Calculated properties

At the ωB97M-V//r²SCAN+rVV10 level, the etch reaction FeF3(s) + 2 CH4(g) → FeF(CH3)2(g) + 2 HF(g) of crystalline FeF3 [R-3c] (remark: only r2SCAN+rVV10 has a lab check's verdict) shows a total reaction energy per atom removed of 5.44 eV.
According to RPBE, a single Al adatom on bare CoSi2(111), ending in a Si-Co-Si trilayer (unreacted with the surface) (remark: the same calculation in r2SCAN+rVV10 missed its lab check) has an energy released on adsorbing a free atom from vacuum (positive if exothermic) of 3.81 eV.
At the optB88-vdW//rev-vdW-DF2 level, SiH3CH3 adsorbed on Ru/Si-terminated CsCl-type RuSi(110) precovered with 8.2 CH3 per nm² (0.97 nm² cell) (remark: a rough estimate, and no saddle; the path's top lies elsewhere) shows an energy for the molecule to squeeze through the adlayer, with the gas-phase molecule as zero of 0.26 eV.
According to r²SCAN+rVV10//rev-vdW-DF2, the reaction Ta(CH3)NCl2* → Ta(CH3)Cl2* + N* on N-terminated ε-TaN(10-11) (remark: the same calculation in rev-vdW-DF2 missed its lab check; the saddle has no imaginary mode on a rigid slab) has an Ea from the adsorbed reactant of 1.29 eV.
At the r²SCAN+rVV10//rev-vdW-DF2 level, the splitting of adsorbed SiI3CH3 into adsorbed SiI2CH3 and one iodine adatom on the silicon-terminated (210) face of HfSi (axis lengths b < c < a) (remark: the same calculation in rev-vdW-DF2 missed its lab check; an adsorbate has partly split; it probably has a faster way to split; no saddle was found on the path; the top lies below the separated reactants or products) shows an energy barrier of the proposed pathway from the adsorbed reactant of -0.04 eV.
According to PBEsol on r²SCAN+rVV10 geometries, a short-circuited Rh(110)/HfO2(001)/Rh(110) capacitor with a monoclinic (P21/c) film (8 cation planes, film clamped to the polar phase's lattice, twofold axis a along the polar phase's long axis, fcc Rh strained to the film, abrupt single-domain model) (remark: not checked against measurements) has a total energy referenced to the corresponding polar-phase capacitor of -53 meV per formula unit and a ΔE_interfaces+field relative to the polar capacitor of 0.00 J m⁻².
According to TASK on r²SCAN geometries, InSb (F-43m) at a substitutional Te doping level of 9.0×10²⁰ cm⁻³ (Sb-site dopant fraction x = 6.25%) (regular array of uncharged dopant atoms, r2SCAN+rVV10-optimized cell of the undoped host, spin-orbit effects omitted) (remark: the same calculation in HSE06 missed its lab check; the sampled k-points may miss some valleys) has a Fermi energy EF above the valence-band maximum (VBM) of 1.521 eV, an upward shift of the absorption onset energy of 1.215 eV, an optical effective mass of electrons m*_opt of 0.221 m0 and an ωp (unscreened) of 2.37 eV.
According to HSE06 ΔSCF on r²SCAN geometries, the S–Sc complex (S_N–Sc_Ga) in wurtzite gallium(III) nitride [P63mc] (charge +1, atom: Sc with 4 N at 2.03 to 2.44 Å and 1 S at 2.48 Å, part of the defect) (remark: such values missed their lab check, which had only other elements) has a Sc 2p core-level binding energy shift relative to substitutional Sc on the Ga site in charge state 0 of 0.39 eV.
At the r²SCAN+rVV10//rev-vdW-DF2 level, the reaction C5H6* → C5H5* + H* on the Pt(111) surface (remark: the same calculation in rev-vdW-DF2 missed its lab check) shows an Ea from the adsorbed reactant of 0.79 eV and an ETS − E(gas-phase reactant) of -2.03 eV.
According to RPBE, Cu diffusion along the (10-11)[1-210] symmetric tilt grain boundary in hcp Ru (remark: the same calculation in r2SCAN missed its lab check) has a Cu–V pair migration energy along [1-210] (Ru sites) of 1.72 eV and a Cu–V pair migration energy along [10-1-2] (Ru sites) of 2.32 eV.
According to HSE06, the Zn–H complex (Zn_Al–H_i) in w-aluminium nitride (charge +1, spin 1/2, about Cs symmetry, nucleus: Al with 4 N at 1.86 to 1.94 Å, 1.94 Å from the atom with the most spin) (remark: the isotropic part lacks core polarization) has an isotropic ²⁷Al HFCC of -21.0 MHz and a b(²⁷Al) = (A∥ − A_iso)/2 of 1.22 MHz.
According to PBE0-D3(BJ)/SMD//B3LYP-D4, H2O2/HCl oxidation of the Ge-H bond in the SiGe cluster model Ge(SiH3)3-H, in water (one-step oxidation by 1 molar preassociated etchant with 3 added explicit waters) (remark: this method missed its lab check; ωB97M-V's barriers for Ge and SiGe are far above those from measured etch rates) has a Δ‡G at 25 °C (greatest increase from the reactants or any preceding local minimum) of 105.1 kJ/mol and a log10 of the reaction rate per bond in 1/s from the Eyring equation at 25 °C with the preassociated etchant complex at 1 M of -5.6.
At the r2SCAN level, an O atom (neighbours In at 2.06 Å (which has 6 O), In at 2.09 Å (6 O), In at 2.16 Å (6 O); 3.84 Å from the defect) at an O vacancy holding one H (charge -1; as H on metal; the missing O was bonded to 1 In and 3 Zn; nearest metals In at 1.6 Å, Zn at 2.0 Å, Zn at 2.0 Å, Zn at 2.2 Å and Zn at 3.1 Å) in In-Ga-Zn oxide (amorphous, 2:1:3 metal atomic ratio) (remark: such values missed their lab check; a learned potential made the glass; it may ionize in a larger cell; metals trap two of the electrons, and in HSE06 such forms are almost never as stable as charge +1) shows a ¹⁷O C_Q of 3.96 MHz and an electric-field-gradient (EFG) asymmetry η of 0.84.
According to RPBE//r²SCAN+rVV10, the reaction O-H* + AlCl3 → O-AlCl2* + HCl (first ligand exchange) on hydroxylated monoclinic ZrO2(001) with 7.5×10¹⁴ cm⁻² bridging OH groups (1.07 nm² simulation cell) (remark: r2SCAN+rVV10 missed its lab check on barriers; a higher saddle may lie on the way; a lower path may exist) has an activation barrier, largest rise from a minimum to a saddle of 0.68 eV, a transition-state energy relative to the separated reactants of -0.30 eV, a reverse barrier (largest rise from a minimum to a saddle) of 0.59 eV and an overall barrier height, largest energy difference between any state and a later, higher one, counting desorption of 0.76 eV.
At the r²SCAN+rVV10 level, the reaction Al-O-H* + TiCl4 → Al-O-TiCl3* + HCl (next cycle's ligand exchange; following O-H* + AlMe3 → O-AlMe2* + CH4 and then O-AlMe2* + H2O → O-AlMe(OH)* + CH4 and then O-AlMe(OH)* + H2O → O-Al(OH)2* + CH4; the grafted Al is bonded to one O and one OH of the surface) on (101) face of α-cristobalite (SiO2) bearing 4.9 single silanols (≡Si–OH) per square nanometre (computational cell spanning 1.63 nm^2) (remark: the starting surface has a lower form) shows a highest occupied level of the slab relative to the vacuum level after the reaction and removal of any gaseous product of -8.14 eV, a lowest unoccupied energy level of the product slab with respect to vacuum, without any gaseous by-product of -4.23 eV and a change in outward dipole moment per cell from the pre-reaction to the post-reaction surface (any gaseous product removed) of -0.23 e Å.
According to rev-vdW-DF2, an ordered monolayer of the thiol C11H22S (R-SH → RS* + ½ H2, R = undec-10-enyl) on clean (110) facet of NiAl (packing density 3.46 molecules/nm², 2 per supercell) (remark: this kind of calculation missed its lab check; such tilts were far too large) has an avg. tail tilt vs. surface normal of 54.5 degrees.